DFT results

Q: What does RPBE give for a lone Pt adatom on a single pseudomorphic Pt layer supported on W(110) (remark: the same calculation in r2SCAN+rVV10 missed its lab check on metal adatoms; the added element's arrangement is assumed)?
A: The adsorption energy from the free atom (negative if bound) is -3.924 eV.

Task: estimate the r²SCAN+rVV10 result for a single Mo adatom on Ru(0001) with W in a quarter of its top layer (remark: this method missed its lab check on metal adatoms; the added element's arrangement is assumed).
Answer: adsorption energy from the free atom (negative if bound) -5.209 eV

Q: What does RPBE give for a single Mo adatom on Cu(100) with Ti in a quarter of its top layer (remark: the same calculation in r2SCAN+rVV10 missed its lab check on metal adatoms; the adatom is metastable, as it's lower once it enters or rearranges the surface; the added element's arrangement is assumed)?
A: The adsorption energy from the free atom (negative if bound) is -3.392 eV.

Q: What does RPBE give for a single Ru adatom on Ir(111) under 1.5% of biaxial tension (remark: the same calculation in r2SCAN+rVV10 missed its lab check on metal adatoms; functionals disagree on its spin)?
A: The adsorption energy from the free atom (negative if bound) is -4.508 eV.

Q: What does DFT (PBEsol) give for a single Cu adatom on a single pseudomorphic layer of W on Mo(110) (remark: the same calculation in r2SCAN+rVV10 missed its lab check on metal adatoms; the added element's arrangement is assumed)?
A: The adsorption energy from the free atom (negative if bound) is -3.914 eV.